First-principles data

Within RPBE-D3//r2SCAN+rVV10, Zr(NMe2)4 adsorbed on Si(100)-(2×1), with one Cl on each dimer atom (coverage 0.85 per nm², reacted: split into ZrC6H18N3Cl (with Cl from the surface, unbound) and C2H6N (on Si), 1 Zr-N bond opened) (remark: not checked against measurements; other products may be lower) is found to have a reaction energy for chemisorption from the gas, with reaction at the surface (negative = exothermic) of -0.36 eV.